DFT results

tetragonal B₅H₉ in I4mm, no. 107 was studied in r2SCAN+rVV10, where its hole mass (in the ab plane) equals 4.6 m_e and its hole mass (along c) equals 2.3 m_e.